Rh [Fm-3m, cubic], cleavage through a sheet of Se on Rh sites in the (111) plane, Se areal density 4.0 nm⁻², i.e. 1 per 4 in-plane primitive cells, uncharged cell, interlayer spacing 2.19 Å at the cut by r²SCAN+rVV10 on r²SCAN geometries (remark: not checked against measurements; r2SCAN probably overstates the clean faces' magnetism) -> change in work of separation per Se solute atom vs. the undoped crystal, without surface relaxation -1.78 eV, rigid-block cohesive strength estimated at the separation of maximum traction in r2SCAN 28.1 GPa, relative shift of the maximum traction from the pure-crystal value, estimated at the opening of maximum traction in r2SCAN -24.1 %